Calculated properties

At the DFT-LDA level, the (11-20) facet of trigonal Cd<sub>2</sub>HgSSe<sub>2</sub> (space group P3m1) (4.3 Å thick film) shows a surface energy γ of 0.35 J m⁻².
At the HSE06 hybrid DFT level, Ni substituting for Al in tetragonal ScAl<sub>2</sub>Si (space group P4/mmm) (site fraction 1/16) shows a mean density of states in a window of roughly ±0.4 eV centred on E<sub>F</sub> of 0.333 states/eV per atom.
According to PET-OMat-S (machine-learned potential), orthorhombic CoPtNi<sub>2</sub>SiGe (space group Imm2) has a formation enthalpy of -0.37 eV/atom.
According to DFT (PBEsol), N substituting for O (site 2 of 3) in orthorhombic NaLi<sub>2</sub>AsO<sub>4</sub> (space group Pmn2<sub>1</sub>) (site fraction 1/16) has an energy of substitution of 5.16 eV.
At the r2SCAN+D3(BJ) level, the (010) facet of orthorhombic Zr<sub>5</sub>In (space group Cmmm) (20.4 Å thick film) (remark: doubtful: it includes the strain energy of another functional's geometry) shows a surface energy γ of 2.06 J m⁻².
At the HSE03 level, the (110) surface of BaZrF6 (space group Cmme) (15.8 Å film) shows an IP of 9.69 eV.
At the AM05 level, triclinic Cu<sub>3</sub>NiV<sub>4</sub>O<sub>14</sub> (space group P1) (remark: doubtful: the run may have ended in a false, metastable or unconverged electronic or spin state) shows a magnetization M of 0.09 Bohr magnetons per atom.
According to r2SCAN+rVV10, Sn substituting for Zn (6-fold site) in ordered inverse spinel Zn<sub>2</sub>TiO<sub>4</sub> (site fraction 1/8) has a net spin magnetic moment per cell of 2 Bohr magnetons and a maximum local spin moment of 0.608 Bohr magnetons.
According to SevenNet-0 (machine-learned potential), F substituting for O in rhombohedral Y<sub>3</sub>O (space group R-3c) (site fraction 1/8) has an energy of substitution of 1.28 eV.
At the DFT (PBEsol) level, As substituting for Sn in tetragonal Pd<sub>2</sub>CuSn (space group P4/mmm) (site fraction 1/8) shows an energy of substitution of 1.02 eV.
According to r2SCAN meta-GGA, Y2ScIrGa3Ge2 (space group Amm2) has an elastic Debye temperature θ<sub>D</sub> of 371.6 K.
At the r2SCAN+rVV10 level, the (010) surface of MoInO4 (space group Cmmm) (13.6 Å film) shows a calculated bandgap energy of 0.00 eV.
At the r2SCAN meta-GGA level, Ga substituting for Pt in tetragonal ZrPt<sub>2</sub>Ag (space group I4/mmm) (site fraction 1/16) shows an energy of substitution of 1.21 eV.
At the GAM level, In substituting for Au (site 2 of 5) in monoclinic TiAu<sub>9</sub> (space group C2/m) (site fraction 1/27) shows a mean density of states in a window of roughly ±0.4 eV centred on E<sub>F</sub> of 0.448 states/eV per atom.
According to r2SCAN meta-GGA, the (10-10) surface of Mg3Y3RhPd2 (space group P-62m) (6.3 Å film) has an electron work function of 3.20 eV.
According to HSE06 hybrid DFT, ReSTe (space group F-43m) has a calculated widest band gap in the vicinity of the Fermi level of 0.544 eV and a calculated energy gap between occupied and unoccupied states of 0.544 eV.
According to r2SCAN+D3(BJ), the (100) facet of orthorhombic Ca<sub>2</sub>MgAsSb (space group Cmc2<sub>1</sub>) (4.4 Å thick film) has an electron affinity (EA) of 2.84 eV.
At the MEAM (force field) level, the (110) facet of tetragonal MnFe<sub>3</sub>CoNi (space group P4mm) (5.2 Å thick film) shows a surface energy γ of 2.09 J m⁻².
According to SevenNet-0 (machine-learned potential), the (110) facet of tetragonal LaYAgAl (space group P4mm) (10.1 Å thick film) has a surface energy γ of 0.66 J m⁻².
At the optPBE-vdW level, the (10-10) facet of trigonal Hf<sub>2</sub>Ni<sub>4</sub>ZnIn (space group P-3m1) (7.2 Å thick film) (remark: doubtful: it includes the strain energy of another functional's geometry) shows a surface energy γ of 2.12 J m⁻².
At the r2SCAN meta-GGA level, the (010) facet of monoclinic HfAu<sub>5</sub> (space group C2/m) (7.9 Å thick film) shows a surface energy γ of 1.44 J m⁻².
At the MS-PBEl level, tetragonal Ga<sub>2</sub>SiSe (space group I-42d) shows a volume per atom of 23.6 Å³/atom.
At the r2SCAN+rVV10 level, BaPtSi3 (space group I4mm) shows a mean density of states in a window of roughly ±0.4 eV centred on E<sub>F</sub> of 0.308 states/eV per atom.
At the DFT-LDA level, a 2D sheet of tetragonal VPO<sub>5</sub> (space group P4/nmm) (2 monolayers) shows an average electron effective mass of 1.71 m_e.
At the DFT (PBEsol) level, Al substituting for Ge (site 1 of 2) in Mn3Fe3Ge2 (space group P-6m2) (1 in 6) shows a mean density of states in a window of roughly ±0.4 eV centred on E<sub>F</sub> of 0.993 states/eV per atom, a spin polarisation near the Fermi level of 7.52 %, a net spin magnetic moment per cell of 29.48 Bohr magnetons and a maximum local spin moment of 1.672 Bohr magnetons.
According to r2SCAN meta-GGA, tetragonal Nb<sub>2</sub>Pd<sub>9</sub>Zn (space group P4/mmm) has a lattice parameter a of 3.920 Å and a c-axis length of 11.75 Å.
At the r2SCAN meta-GGA level, a neutral Pt vacancy in Pt2Pd3 (space group I4/mmm) (25-atom cell, Pd-rich) shows an E<sub>f</sub> of 1.14 eV.
According to DFT-LDA, a neutral In vacancy (site 1 of 4) in In4Ga2PAs5 (space group Pmm2) (24-atom cell, from the pure elements) (remark: doubtful: it includes the strain energy of another functional's geometry) has an E<sub>f</sub> of 3.58 eV.
According to r2SCAN meta-GGA, Co4Ga3Ge (space group P4/mmm) (remark: doubtful) has a wavenumber of the lowest-lying optical phonon at the Brillouin zone centre (negative if imaginary) of 70.81 cm-1.
At the r2SCAN meta-GGA level, Sr substituting for Ba in BaMg2AuAg (space group I4mm) (1 in 5) shows a mean density of states in a window of roughly ±0.4 eV centred on E<sub>F</sub> of 0.494 states/eV per atom.
At the DFT-LDA level, As substituting for Se (next to 4 Cd) in tetragonal Cd<sub>2</sub>HgSe<sub>3</sub> (space group I-4m2) (site fraction 1/15) (remark: doubtful: it includes the strain energy of another functional's geometry) shows an energy of substitution of 1.99 eV.
At the r2SCAN+rVV10 level, a 2D sheet of orthorhombic Fe<sub>2</sub>NiTe<sub>2</sub> (space group Ibam) (1L nanosheet) shows a cleaving energy of 0.37 J m⁻².